| formula | case | functional | remark | result |
|---|---|---|---|---|
| low-density amorphous InGaZnO₄ (4.75 g/cm³) | In atom (neighbours O at 2.07, 2.15 and 2.23 Å; nearest metal Zn at 3.19 Å; 2.91 Å from the defect) with the most spin in its sphere at an O vacancy holding one H (charge 0; as H on metal; the missing O was bonded to 2 In, 1 Ga and 1 Zn; nearest metals Zn at 2.0 Å, Ga at 2.2 Å, In at 2.6 Å, In at 2.9 Å and Ga at 3.2 Å) | LAK on r2SCAN geometries | a learned potential made the glass; this form is never the stable one in HSE06 | l = 0 component of the spin population in the atom's PAW augmentation sphere 0.224 electrons; on-site p spin magnetisation within the PAW radius 0.084 electrons; d-orbital spin population in the atom's PAW sphere -0.006 electrons |
| clean (111) facet of Cu | reaction Ru(EtCp)2 → Ru(EtCp)* + EtCp* (Ru(EtCp)2 = bis(ethylcyclopentadienyl)ruthenium) at a full inhibitor layer of butylamine (bound by BuNH2 → C4H10N* + ½ H2; 6.1 per nm²), less one molecule per cell,, 1.48 nm² cell, gas at 10 Pa | transition-state theory on r2SCAN+rVV10 | not checked against measurements; from a constrained structure, not a true saddle; the inhibitors move aside, over an unknown barrier; with estimated vibrations | base-10 logarithm of the Arrhenius A factor for reaction from the adsorbed precursor state in s⁻¹ at 250 °C 13.9; log10 of the surface reaction rate constant relative to the adsorbed state, k in s⁻¹, T = 250 °C -44.6 |
| SnCl₂I + Cl channel of gas-phase SnCl₃I dissociation | - | B2GP-PLYP-D3(BJ)//ωB97X-D3(BJ) | not checked against measurements | energy required to break the bond at T = 0 K 3.42 eV |
| silicon (100) surface, 2×1 dimer reconstruction, with one hydrogen atom on each dimer atom | 3-hexyne adsorbed, 1.18 nm² cell | r2SCAN+rVV10 | - | shortest carbon–hydrogen distance, from the molecule to the surface 2.66 Å |
| single Cu adatom on Mo(110) with 0.25 ML Au substituted into the top layer | - | transition-state theory on r2SCAN+rVV10 | not checked against measurements; the added element's arrangement is assumed; the prefactor is assumed, and may be tenfold off | rate constant kex(25 °C) per path for exchange with a surface atom 8600 s⁻¹; rate constant kex(100 °C) per path for exchange with a surface atom 420000 s⁻¹; rate constant kex(250 °C) per path for exchange with a surface atom 3.5e+07 s⁻¹; rate constant kex(400 °C) per path for exchange with a surface atom 4.1e+08 s⁻¹ |
| an adlayer of atomic F on Mo/N-terminated β-Mo2N(001) | 1.08 nm² cell | optB88-vdW//rev-vdW-DF2 | not checked against measurements; the surface itself rearranges | average formation energy per adsorbate with respect to F₂ gas, 16.7 adsorbates/nm² -3.36 eV |
| amorphous SiO2 with 4.1 OH per nm² | band of the Si-H stretch of SiH2 bonded to I and O (2 modes per cell) at the reacting site after the step O-H* + SiH2I2 → O-SiH2I* + HI, 1.5 nm² cell | DFT-PBEsol | one small patch, and a learned potential made the glass; the product may have lower forms | mean length of the bonds involved in the stretch 1.489 Å |
| gas-phase reaction SiCl3(CH2CH2CH3) + Si(OH)(OSiH3)3 → Si(OSiH3)3(OSiCl2(CH2CH2CH3)) + HCl | second reactant: a molecular model of a lone silanol; surface modeled: silica | PW6B95-D3(BJ)//ωB97X-D3(BJ) | not checked against measurements | H(products) − H(reactants) at 298 K -49.7 kJ mol⁻¹ |